Compound	Symmetry	Case	Method	Remark	Formation energy [eV]
In₃GaAl₄As₈	Pm, monoclinic	In_Al⁰ defect (site 2 of 4), 32-atom simulation cell, with respect to the elemental phases	DFT-PBEsol	-	0.51
Ti₅VAu₂	P-4m2, tetragonal	Au_V⁰ defect, 32-atom simulation cell, with respect to the elemental phases	DFT-PBEsol	-	-0.26
WTiMo2S8	Pmm2	neutral S vacancy (next to 2 Mo and 1 W), 24-atom cell, from the pure elements	vdW-DF-cx	doubtful: it includes the strain energy of another functional's geometry	3.95
Zr₃Ge₂SiN₈	Imm2, orthorhombic	Siᵢ⁰ defect, 28-atom simulation cell, with respect to the elemental phases	SevenNet-l3i5 (machine-learned potential)	doubtful: the cells may differ in a second way, such as a distortion that only some of them made, so their differences needn't come from the stated change	0.01
Nb₇Pt	R-3m, rhombohedral	Va_Nb⁰ defect (site 3 of 3), 32-atom simulation cell, Pt-rich chemical potentials	DFT-PBEsol	-	3.26
Ti₄Nb₃Pt₂	P-3m1, trigonal	Hᵢ⁰ defect, 36-atom simulation cell, with respect to the elemental phases	DFT-PBEsol	-	-0.35
CoIn6	P4/mmm	neutral In vacancy (site 3 of 3), 28-atom cell, In-rich	PET-OMat-S (machine-learned potential)	-	0.26
SrMgIrO₆	P312, trigonal	Srᵢ⁰ defect, 27-atom simulation cell, with respect to the elemental phases	DFT-PBEsol	-	-5.26